Relaxed structures from a DFT study of interstitial O at the C core of the 90° Shockley partial in SiC (F-43m)

They can include metastable forms and reference structures, such as a clean host or a free molecule. Learned potentials proposed many of the starting structures, and made any amorphous part.

The defect in the dipole's cell (C288OSi288, charge +1, net moment 1 μB), relaxed in r2SCAN:
577
Lattice="15.0888 -15.1411 0.0158 16.9147 15.1411 -0.0209 0 0 12.3218" pbc="T T T"
C 15.702 -12.926 0.02
Si 17.456 -12.283 0.018
C 12.049 -10.418 0.016
C 17.39 -10.397 0.012
Si 13.834 -9.777 0.015
C 8.444 -7.89 0.02
C 13.822 -7.884 0.011
Si 15.609 -7.252 0.009
Si 10.241 -7.242 0.007
C 15.647 -5.362 0.008
Si 22.683 -4.803 0.008
Si 6.602 -4.695 0.013
Si 12.092 -4.716 0.005
Si 17.435 -4.731 0.005
C 22.717 -2.929 0.001
C 6.526 -2.804 0.009
C 12.197 -2.825 0.004
C 17.546 -2.841 0.005
Si 2.877 -2.192 0.014
Si 14.037 -2.198 0.008
C 2.611 -0.306 0.041
C 14.296 -0.314 0.01
C 29.316 -0.345 -0.003
Si 0.808 0.325 0.016
Si 16.097 0.323 0.003
Si 6.052 0.362 0.021
C 16.272 2.212 0.001
C 27.258 2.151 0.009
Si 18.07 2.845 -0.002
Si 23.536 2.773 0.017
Si 29.038 2.831 0.003
Si 12.819 2.896 0
C 18.147 4.737 -0.001
C 23.545 4.69 0.009
C 12.864 4.762 0
Si 25.352 5.322 0.007
Si 14.625 5.375 -0.003
Si 19.942 5.362 0
C 9.336 7.24 -0.009
C 14.635 7.254 -0.005
C 19.963 7.259 -0.002
Si 11.107 7.83 -0.004
Si 16.399 7.888 -0.007
Si 21.752 7.894 0.001
C 11.091 9.684 0.002
C 16.364 9.777 -0.011
C 21.73 9.793 -0.005
Si 18.129 10.412 -0.01
C 18.031 12.302 -0.013
Si 24.47 -2.386 0.061
Si 10.91 0.499 0.141
C 24.892 -0.575 0.3
C 26.287 -0.581 1.005
Si 8.811 0.505 1.17
C 20.028 -10.363 1.533
C 16.493 -7.881 1.549
C 21.772 -7.877 1.536
Si 23.54 -7.292 1.545
Si 18.264 -7.243 1.545
C 18.299 -5.361 1.546
C 23.536 -5.441 1.549
C 7.551 -5.3 1.549
Si 9.369 -4.663 1.511
Si 14.777 -4.727 1.55
Si 20.074 -4.741 1.544
C 20.167 -2.855 1.544
C 9.411 -2.735 1.452
Si 26.938 -2.375 1.472
Si 21.941 -2.25 1.546
Si 11.339 -2.153 1.53
Si 16.708 -2.2 1.547
C 22.183 -0.362 1.526
C 16.955 -0.315 1.539
Si 18.79 0.315 1.522
Si 30.167 0.322 1.527
C 3.259 2.232 1.539
C 13.643 2.219 1.54
C 18.956 2.204 1.53
C 8.445 2.32 1.468
Si 20.78 2.813 1.527
Si 4.982 2.908 1.52
Si 10.196 2.946 1.525
Si 15.418 2.85 1.54
C 15.491 4.738 1.538
C 20.839 4.717 1.535
C 10.217 4.796 1.536
Si 22.644 5.341 1.548
Si 6.694 5.405 1.508
Si 11.987 5.376 1.538
Si 17.269 5.371 1.537
C 11.989 7.24 1.542
C 17.288 7.263 1.535
C 22.663 7.259 1.54
Si 13.748 7.866 1.534
Si 19.068 7.896 1.535
C 13.718 9.746 1.526
C 19.04 9.792 1.533
Si 15.467 10.393 1.527
Si 20.822 10.434 1.533
C 15.375 12.284 1.517
Si 17.115 12.934 1.524
C 16.877 14.825 1.531
C 13.041 -12.932 1.564
Si 14.814 -12.291 1.561
C 14.735 -10.404 1.556
Si 11.13 -9.807 1.558
Si 16.507 -9.766 1.552
C 11.129 -7.892 1.551
Si 12.93 -7.253 1.552
Si 7.544 -7.233 1.559
C 12.969 -5.353 1.551
Si 25.299 -4.885 1.565
C 25.271 -3.07 1.587
C 3.825 -2.81 1.557
C 14.887 -2.835 1.552
Si 5.613 -2.143 1.571
C 5.336 -0.255 1.618
C 11.754 -0.301 1.591
Si 23.946 0.246 1.633
Si 3.483 0.347 1.569
Si 13.497 0.327 1.561
C 24.374 2.115 1.59
Si 26.266 2.69 1.564
C 26.249 4.639 1.553
C 26.173 -0.41 2.447
C 9.09 -0.277 2.896
Si 8.602 -2.105 3.024
Si 7.577 2.951 3.016
C 7.579 4.807 3.042
C 15.716 -12.922 3.099
Si 17.469 -12.279 3.098
C 12.05 -10.42 3.1
C 17.397 -10.394 3.092
Si 13.837 -9.776 3.095
Si 19.154 -9.749 3.083
C 8.441 -7.894 3.097
C 13.825 -7.885 3.091
C 19.141 -7.871 3.084
Si 15.612 -7.25 3.089
Si 10.233 -7.236 3.087
Si 20.906 -7.25 3.079
C 15.653 -5.361 3.088
C 20.928 -5.378 3.085
C 10.257 -5.308 3.074
Si 22.693 -4.788 3.087
Si 12.081 -4.706 3.09
Si 17.442 -4.725 3.087
Si 6.653 -4.637 3.094
C 22.746 -2.916 3.093
C 27.862 -2.885 3.056
C 12.166 -2.808 3.098
C 17.555 -2.838 3.087
C 6.647 -2.669 3.094
Si 24.496 -2.363 3.114
Si 2.872 -2.195 3.091
Si 14.026 -2.191 3.092
Si 19.352 -2.206 3.089
C 24.824 -0.5 3.108
C 2.625 -0.304 3.093
C 14.294 -0.308 3.112
C 19.601 -0.321 3.091
C 29.341 -0.336 3.077
Si 0.83 0.328 3.08
Si 10.862 0.345 3.093
Si 16.101 0.326 3.087
Si 21.421 0.3 3.097
C 27.268 2.134 3.147
C 11.011 2.236 3.06
C 16.279 2.214 3.077
C 21.643 2.186 3.093
C 5.821 2.355 3.072
Si 18.076 2.846 3.072
Si 23.486 2.785 3.123
Si 29.053 2.837 3.092
Si 12.785 2.852 3.075
C 12.844 4.734 3.078
C 18.153 4.74 3.074
C 23.532 4.694 3.101
Si 25.342 5.317 3.086
Si 9.341 5.402 3.07
Si 14.615 5.361 3.076
Si 19.948 5.366 3.075
C 14.629 7.245 3.074
C 9.34 7.258 3.075
C 19.973 7.271 3.074
Si 11.11 7.843 3.087
Si 16.396 7.882 3.073
Si 21.768 7.91 3.078
C 11.098 9.702 3.098
C 16.361 9.773 3.069
C 21.762 9.832 3.073
Si 12.837 10.346 3.065
Si 18.127 10.409 3.07
C 18.028 12.3 3.065
Si 14.495 12.907 3.055
Si 6.015 0.505 3.219
Si 27.584 0.286 3.271
Si 8.106 0.512 4.253
C 13.056 -12.938 4.645
Si 14.826 -12.29 4.642
C 14.737 -10.404 4.636
C 20.031 -10.355 4.632
Si 11.129 -9.799 4.637
Si 16.509 -9.765 4.632
C 11.129 -7.889 4.628
C 16.495 -7.878 4.629
C 21.784 -7.865 4.618
Si 12.93 -7.254 4.629
Si 23.553 -7.268 4.628
Si 7.54 -7.234 4.635
Si 18.268 -7.239 4.625
C 12.97 -5.357 4.625
C 18.305 -5.356 4.626
C 23.561 -5.4 4.632
C 7.549 -5.304 4.633
Si 9.364 -4.666 4.625
Si 14.776 -4.73 4.626
Si 20.083 -4.732 4.626
C 3.81 -2.829 4.625
C 14.886 -2.841 4.625
C 20.188 -2.845 4.63
C 9.403 -2.737 4.621
Si 27.041 -2.361 4.631
Si 16.699 -2.201 4.622
Si 21.979 -2.238 4.642
Si 5.579 -2.143 4.631
C 22.32 -0.358 4.647
C 16.931 -0.315 4.621
Si 13.432 0.338 4.647
Si 18.727 0.324 4.613
Si 30.218 0.318 4.626
C 3.255 2.234 4.628
C 13.631 2.22 4.619
C 18.933 2.214 4.617
C 8.436 2.323 4.551
Si 15.416 2.846 4.615
Si 20.749 2.84 4.624
Si 4.981 2.916 4.624
Si 10.192 2.901 4.597
C 15.49 4.735 4.616
C 20.827 4.734 4.622
C 26.246 4.667 4.63
C 10.214 4.769 4.605
Si 22.633 5.349 4.634
Si 6.701 5.41 4.593
Si 11.983 5.367 4.619
Si 17.269 5.367 4.615
C 11.989 7.236 4.624
C 17.288 7.258 4.613
C 22.659 7.263 4.623
Si 13.749 7.862 4.614
Si 19.068 7.891 4.615
C 13.721 9.744 4.609
C 19.037 9.784 4.61
Si 15.471 10.392 4.61
Si 20.817 10.425 4.612
C 15.381 12.286 4.604
Si 17.127 12.93 4.608
C 16.919 14.825 4.609
Si 25.321 -4.816 4.655
C 25.325 -2.928 4.684
Si 11.295 -2.156 4.653
C 5.165 -0.281 4.685
C 11.572 -0.271 4.696
Si 3.424 0.339 4.652
C 24.413 2.127 4.681
Si 26.268 2.748 4.654
O 27.141 -0.538 4.757
Si 24.227 0.232 4.767
C 7.825 -0.284 5.963
Si 8.321 -2.138 6.096
C 19.558 -0.319 6.142
Si 21.373 0.299 6.13
C 5.872 2.259 6.148
Si 7.587 2.937 6.103
C 7.578 4.795 6.126
Si 9.343 5.389 6.142
C 9.342 7.247 6.148
C 15.716 -12.924 6.184
Si 17.465 -12.279 6.181
C 12.042 -10.427 6.177
C 17.396 -10.392 6.173
Si 13.833 -9.779 6.176
Si 19.15 -9.736 6.165
C 8.436 -7.889 6.177
C 13.819 -7.887 6.171
C 19.14 -7.862 6.165
Si 15.608 -7.252 6.169
Si 10.235 -7.246 6.167
Si 20.908 -7.247 6.16
C 15.646 -5.363 6.168
C 20.934 -5.373 6.165
C 10.27 -5.333 6.153
Si 22.704 -4.783 6.177
Si 6.601 -4.694 6.172
Si 12.089 -4.718 6.164
Si 17.434 -4.728 6.165
C 22.769 -2.906 6.186
C 27.877 -2.929 6.166
C 6.526 -2.803 6.169
C 12.193 -2.827 6.163
C 17.538 -2.84 6.163
Si 2.884 -2.193 6.176
Si 14.031 -2.199 6.164
Si 19.331 -2.206 6.157
C 2.629 -0.306 6.204
C 14.288 -0.316 6.165
C 29.394 -0.336 6.175
Si 0.837 0.326 6.186
Si 16.083 0.324 6.155
Si 27.611 0.252 6.213
Si 6.052 0.363 6.182
C 27.247 2.106 6.156
C 16.269 2.212 6.159
C 21.625 2.188 6.163
C 11.068 2.345 6.153
Si 18.065 2.848 6.159
Si 23.473 2.777 6.211
Si 29.042 2.825 6.161
Si 12.82 2.895 6.158
C 18.146 4.739 6.159
C 23.526 4.691 6.181
C 12.866 4.762 6.159
Si 25.332 5.325 6.167
Si 14.627 5.375 6.157
Si 19.939 5.366 6.164
C 14.637 7.254 6.155
C 19.962 7.261 6.159
Si 11.106 7.848 6.164
Si 16.402 7.886 6.154
Si 21.752 7.893 6.163
C 11.091 9.718 6.182
C 16.368 9.774 6.151
C 21.73 9.793 6.155
Si 12.843 10.334 6.158
Si 18.133 10.409 6.152
C 18.038 12.299 6.15
Si 14.504 12.902 6.157
Si 24.527 -2.334 6.286
Si 10.912 0.499 6.3
C 24.949 -0.512 6.608
Si 8.812 0.505 7.33
C 26.555 -0.509 7.459
C 9.41 -2.735 7.612
C 8.445 2.319 7.628
C 13.051 -12.935 7.718
Si 14.817 -12.29 7.72
C 14.735 -10.405 7.715
C 20.029 -10.364 7.693
Si 11.122 -9.809 7.718
Si 16.506 -9.768 7.712
C 11.125 -7.893 7.71
C 16.49 -7.883 7.708
C 21.775 -7.881 7.696
Si 12.926 -7.256 7.712
Si 23.546 -7.298 7.704
Si 7.54 -7.231 7.72
Si 18.261 -7.247 7.706
C 23.545 -5.451 7.708
C 12.964 -5.356 7.71
C 18.291 -5.366 7.704
C 7.549 -5.299 7.709
Si 20.064 -4.75 7.704
Si 9.367 -4.663 7.671
Si 14.77 -4.73 7.709
C 20.143 -2.866 7.698
C 3.828 -2.81 7.72
C 14.875 -2.838 7.711
Si 21.912 -2.268 7.705
Si 26.956 -2.34 7.697
Si 11.338 -2.154 7.69
Si 16.689 -2.202 7.703
Si 5.615 -2.143 7.733
C 22.107 -0.375 7.658
C 16.907 -0.315 7.702
Si 3.488 0.346 7.736
Si 13.496 0.325 7.722
Si 18.713 0.322 7.687
Si 30.211 0.318 7.707
C 3.261 2.231 7.703
C 13.642 2.216 7.701
C 18.933 2.21 7.702
Si 26.239 2.714 7.708
Si 15.418 2.848 7.702
Si 20.756 2.83 7.711
Si 4.983 2.907 7.682
Si 10.197 2.945 7.684
C 15.492 4.736 7.698
C 20.829 4.728 7.708
C 26.233 4.652 7.695
C 10.217 4.795 7.694
Si 22.637 5.34 7.723
Si 6.696 5.403 7.668
Si 11.988 5.375 7.697
Si 17.269 5.37 7.7
C 11.991 7.239 7.701
C 17.289 7.262 7.697
C 22.661 7.259 7.706
Si 13.751 7.863 7.697
Si 19.069 7.896 7.699
C 13.724 9.741 7.697
C 19.042 9.791 7.696
Si 15.473 10.388 7.693
Si 20.823 10.434 7.696
C 15.386 12.276 7.69
Si 17.125 12.93 7.692
C 16.908 14.822 7.696
Si 25.293 -4.852 7.759
C 25.266 -3.008 7.824
C 5.34 -0.256 7.78
C 11.753 -0.302 7.752
C 24.353 2.1 7.773
Si 23.87 0.223 7.941
C 9.089 -0.278 9.057
Si 27.413 0.269 9.108
Si 19.147 -9.759 9.244
C 19.128 -7.888 9.244
Si 15.606 -7.255 9.248
Si 20.892 -7.276 9.239
Si 10.234 -7.233 9.247
C 15.644 -5.367 9.247
C 20.9 -5.418 9.241
C 10.256 -5.306 9.234
Si 22.665 -4.854 9.24
Si 17.428 -4.734 9.244
C 22.668 -3.029 9.23
C 27.852 -2.908 9.233
C 17.529 -2.846 9.242
Si 19.315 -2.22 9.237
Si 8.602 -2.105 9.185
C 19.527 -0.33 9.23
C 29.287 -0.339 9.179
Si 21.319 0.273 9.193
C 11.011 2.235 9.22
C 16.273 2.213 9.244
C 27.236 2.16 9.214
C 5.82 2.352 9.234
Si 12.786 2.849 9.235
Si 18.068 2.849 9.243
Si 29.029 2.823 9.228
Si 7.576 2.947 9.178
C 12.845 4.729 9.236
C 18.149 4.742 9.241
C 7.577 4.801 9.203
Si 25.343 5.324 9.245
Si 9.34 5.395 9.231
Si 14.616 5.357 9.237
Si 19.944 5.371 9.245
C 9.338 7.248 9.235
C 14.631 7.238 9.235
C 19.972 7.274 9.24
Si 11.109 7.834 9.245
Si 16.397 7.88 9.236
Si 21.767 7.912 9.243
C 16.365 9.769 9.233
C 21.762 9.833 9.236
Si 12.83 10.347 9.234
Si 18.129 10.408 9.234
C 18.031 12.297 9.231
Si 14.471 12.912 9.213
C 15.711 -12.926 9.261
Si 17.464 -12.284 9.261
C 12.045 -10.424 9.254
C 17.392 -10.401 9.252
Si 13.831 -9.781 9.254
C 8.439 -7.889 9.256
C 13.821 -7.888 9.25
Si 12.081 -4.706 9.251
Si 6.654 -4.637 9.256
C 12.164 -2.808 9.26
C 6.648 -2.67 9.256
Si 2.873 -2.196 9.255
Si 14.022 -2.193 9.256
C 2.626 -0.305 9.26
C 14.286 -0.309 9.28
Si 0.829 0.325 9.251
Si 10.862 0.344 9.255
Si 16.087 0.324 9.259
C 21.639 2.163 9.256
Si 23.512 2.76 9.313
C 23.535 4.683 9.274
C 11.096 9.686 9.258
Si 24.35 -2.363 9.365
Si 6.015 0.502 9.383
C 23.841 -0.529 9.754
Si 8.106 0.51 10.415
C 22.312 -0.508 10.551
C 26.731 -0.386 10.644
C 8.435 2.32 10.713
C 13.028 -12.942 10.795
Si 14.804 -12.3 10.798
C 14.729 -10.411 10.795
C 20.025 -10.363 10.793
Si 11.145 -9.782 10.795
Si 16.501 -9.773 10.792
C 11.138 -7.877 10.787
C 16.485 -7.888 10.789
C 21.774 -7.882 10.779
Si 18.255 -7.254 10.784
Si 23.543 -7.291 10.79
Si 7.543 -7.236 10.798
Si 12.934 -7.249 10.79
C 12.972 -5.354 10.786
C 18.284 -5.375 10.784
C 23.54 -5.437 10.792
C 7.55 -5.305 10.796
Si 25.301 -4.85 10.805
Si 20.055 -4.767 10.779
Si 9.366 -4.665 10.787
Si 14.776 -4.729 10.788
C 25.276 -3.001 10.829
C 20.129 -2.891 10.775
C 3.809 -2.829 10.788
C 14.886 -2.841 10.789
C 9.403 -2.737 10.784
Si 21.898 -2.335 10.751
Si 26.954 -2.284 10.753
Si 11.296 -2.156 10.816
Si 16.698 -2.203 10.787
Si 5.578 -2.144 10.794
C 5.163 -0.282 10.85
C 16.934 -0.317 10.791
Si 3.421 0.337 10.817
Si 13.432 0.338 10.815
Si 18.733 0.319 10.777
Si 30.138 0.308 10.754
C 24.543 2.136 10.848
C 3.25 2.23 10.79
C 13.63 2.219 10.783
C 18.938 2.21 10.782
Si 15.414 2.846 10.782
Si 20.762 2.827 10.78
Si 26.324 2.805 10.789
Si 4.976 2.91 10.785
Si 10.191 2.899 10.759
C 15.488 4.734 10.78
C 20.832 4.727 10.785
C 26.275 4.705 10.782
C 10.212 4.765 10.767
Si 22.639 5.348 10.796
Si 6.695 5.399 10.754
Si 11.982 5.36 10.778
Si 17.267 5.368 10.78
C 11.99 7.222 10.78
C 17.287 7.259 10.777
C 22.661 7.263 10.785
Si 13.749 7.856 10.772
Si 19.066 7.892 10.779
C 13.722 9.732 10.764
C 19.037 9.785 10.774
Si 15.465 10.393 10.767
Si 20.816 10.425 10.775
C 15.372 12.286 10.758
Si 17.113 12.932 10.766
C 16.877 14.825 10.762
C 11.572 -0.271 10.86
Si 24.953 0.242 10.949
C 7.825 -0.285 12.126
Si 21.513 0.268 12.222
Si 27.516 0.267 12.192
Si 19.144 -9.742 12.326
C 19.132 -7.87 12.325
Si 20.899 -7.258 12.32
C 20.917 -5.388 12.323
C 10.273 -5.331 12.315
C 27.859 -2.939 12.282
Si 19.344 -2.217 12.316
Si 8.321 -2.139 12.258
C 19.644 -0.334 12.273
C 21.684 2.165 12.293
C 5.871 2.258 12.31
C 11.066 2.345 12.315
Si 7.585 2.934 12.265
C 7.575 4.791 12.289
Si 9.34 5.384 12.306
Si 12.833 10.332 12.296
Si 14.471 12.9 12.296
